At the r²SCAN+rVV10 level, Mg2GeSiN4 (Pmn21) shows a D_calc of 3.85 g/cm³, a signed distance to the hull of all other phases (positive above) of 54 meV/atom and a cohesive energy Ec of 5.01 eV atom⁻¹. At the r²SCAN level, RbCu4S3 (P4/mmm) shows a D_calc of 5.04 g/cm³, a signed distance to the hull of all other phases (positive above) of 10 meV/atom, a cohesive energy Ec of 3.67 eV atom⁻¹ and a D(EF) of 0.46 per eV per atom. Measurements on it find a density of 4.975 g/cm³ (tetragonal, X-ray density). At the r²SCAN+U level, Ba3Cr2O8 (barium chromate(V)) (C2, monoclinic) shows a D_calc of 5.24 g/cm³ and a signed distance to the hull of all other phases (positive above) of -34 meV/atom. When Ba3Cr2O8 (hexagonal, R-3m) is measured, the density is 5.25 g/cm³ (298 K). According to PBEsol, Ca5Sb3 (P63/mcm) has a D_calc of 3.94 g/cm³, a signed distance to the hull of all other phases (positive above) of -33 meV/atom and a D(EF) of 0.20 per eV per atom. According to r²SCAN+rVV10, Li2Ca2P6O18·8H2O (P-1, triclinic) has a D_calc of 2.30 g/cm³, a signed distance to the hull of all other phases (positive above) of 27 meV/atom and a cohesive energy Ec of 4.63 eV atom⁻¹. At the r²SCAN level, Ba3N2 (R-3c) shows a D_calc of 5.52 g/cm³, a signed distance to the hull of all other phases (positive above) of 128 meV/atom and a cohesive energy Ec of 3.64 eV atom⁻¹. When Ba3N2 (phase not stated) is measured, the density is 4.78 g/cm³ (298 K). At the r²SCAN level, delta-tantalum nitride shows a D_calc of 15.24 g/cm³, a signed distance to the hull of all other phases (positive above) of 397 meV/atom, a cohesive energy Ec of 7.33 eV atom⁻¹ and a D(EF) of 0.37 per eV per atom. Experiment gives it a density of 15.6 g/cm³ (δ, fcc). Experiment gives TaN (hexagonal, P-62m) a cohesive energy of 7.8 eV per atom (atomization enthalpy at 298 K, thermochemical cycle). At the r²SCAN level, In3AlP4 (I-42m) shows a D_calc of 4.23 g/cm³, a signed distance to the hull of all other phases (positive above) of 3 meV/atom and a cohesive energy Ec of 3.51 eV atom⁻¹.